Simulation summary

compound	symmetry	theory	ΔEf [eV per atom]
Cu2RbK3Sb2	Pm	MACE-MPA-0 (machine-learned potential)	-0.3